DFT results

Calculations on a neutral Pt-on-Pd antisite in MgPt4Pd4 (I4/mmm) (27-atom cell) with mBEEF yield a DOS within ~0.4 eV of EF of 0.961 states/eV per atom.
Calculations on Hf4RuRh3 (I4/mmm) with DFT-LDA yield a DOS within ~0.4 eV of EF of 0.783 states/eV per atom.
Calculations on a Zr-on-Ca substitution in tetragonal Ca2MnPd3As4 (P-4m2) (1 of 8 replaced) with r2SCAN meta-GGA yield a DOS within ~0.4 eV of EF of 0.353 states/eV per atom, a spin polarisation near the Fermi level of 10.79 % and a largest atomic spin magnetic moment of 4.075 μ_B.
Calculations on a neutral Zr-site vacancy (site 1 of 3) in monoclinic Zr5SnSb2 (C2/c) (supercell size: 32 atoms) with HSE06 hybrid DFT yield a DOS within ~0.4 eV of EF of 0.533 states/eV per atom.
With DFT (PBEsol), we obtain for a Cd-on-Ag substitution (site 1 of 4) in monoclinic Ag5Al7 (Pm) (1 of 10 replaced) a DOS within ~0.4 eV of EF of 0.306 states/eV per atom.
Calculations on neutral interstitial B in orthorhombic FeCo5Al6 (Cmmm) (supercell size: 36 atoms) with DFT (PBEsol) yield a DOS within ~0.4 eV of EF of 0.420 states/eV per atom.
With DFT (PBEsol), we obtain for a Nb-on-Mo substitution in A15 Mo3Ge (Pm-3n) (1 of 24 replaced) a DOS within ~0.4 eV of EF of 0.495 states/eV per atom.
With GAM, we obtain for monoclinic Sc3HfTiN4 (C2/m) a DOS within ~0.4 eV of EF of 0.374 states/eV per atom.
With r2SCAN meta-GGA, we obtain for F substituting for O (site 1 of 3) in Sr4Fe4O11 (Cmmm) (1 in 22) (remark: not the ground state) a DOS within ~0.4 eV of EF of 0.165 states/eV per atom, a spin polarisation near the Fermi level of -49.05 %, a total spin magnetic moment of the cell of 34.08 μ_B and a largest atomic spin magnetic moment of 3.782 μ_B.
With TM, we obtain for a neutral Sr-site vacancy in hexagonal Sr2CoCuP2 (P-6m2) (supercell size: 24 atoms) a DOS within ~0.4 eV of EF of 0.491 states/eV per atom, a spin polarisation near the Fermi level of -31.64 % and a largest atomic spin magnetic moment of 1.412 μ_B.
With DFT (PBEsol), we obtain for a N-on-C substitution in monoclinic Ti3TaC (C2/m) (1 of 6 replaced) a DOS within ~0.4 eV of EF of 0.992 states/eV per atom.
Calculations on a Ta-on-Mo substitution (site 4 of 4) in monoclinic W3Mo8 (C2/m) (1 of 24 replaced) with DFT (PBEsol) yield a DOS within ~0.4 eV of EF of 0.573 states/eV per atom.
Calculations on Pd9PtAl4 (P1) (middle pair) with r2SCAN meta-GGA yield a DOS within ~0.4 eV of EF of 0.343 states/eV per atom.
With DFT (PBEsol), we obtain for neutral interstitial C in cubic Cu7BiO12 (Im-3) (supercell size: 40 atoms) a DOS within ~0.4 eV of EF of 0.432 states/eV per atom.
With MS-PBEl, we obtain for neutral Sc on the Bi site in orthorhombic Sc5Si2Bi (Fmmm) (supercell size: 32 atoms) a DOS within ~0.4 eV of EF of 1.080 states/eV per atom.
With BEEF-vdW, we obtain for a Sb-on-S substitution (4-fold site) in monoclinic TiVS3 (P2_1/m) (1 of 18 replaced) a DOS within ~0.4 eV of EF of 0.683 states/eV per atom.
Calculations on a Cl-on-C substitution in Nb2GaC MAX phase (1 of 8 replaced) with DFT-LDA yield a DOS within ~0.4 eV of EF of 0.484 states/eV per atom.
With r2SCAN+SOC, we obtain for neutral interstitial B in tetragonal ScPd14Zn (P4/mmm) (supercell size: 32 atoms) a DOS within ~0.4 eV of EF of 0.877 states/eV per atom.
Calculations on a neutral N vacancy (next to 5 Nb and 1 Ti) in Ti3Nb3C2N4 (Pm) (24-atom cell) with r2SCAN meta-GGA yield a DOS within ~0.4 eV of EF of 0.373 states/eV per atom.
With HSE06 hybrid DFT, we obtain for tetragonal CaSc2Pd2 (P4/mbm) a DOS within ~0.4 eV of EF of 0.619 states/eV per atom.
Calculations on orthorhombic Y2Sc2Sb3Te (Cmmm) with HSE06 hybrid DFT yield a DOS within ~0.4 eV of EF of 0.265 states/eV per atom.
With optB88-vdW, we obtain for Pt substituting for Ag (11-fold site) in Au2Ag7 (P-62m) (1 in 21) a DOS within ~0.4 eV of EF of 0.284 states/eV per atom.
With HSE06 hybrid DFT, we obtain for neutral Pt on the vanadium site in tetragonal V2Pt3 (I4/mmm) (supercell size: 25 atoms) a DOS within ~0.4 eV of EF of 0.605 states/eV per atom.
With r2SCAN meta-GGA, we obtain for a neutral Mo vacancy (next to 8 Mo) in TiNb2Mo3 (Cmm2) (24-atom cell) a DOS within ~0.4 eV of EF of 1.030 states/eV per atom.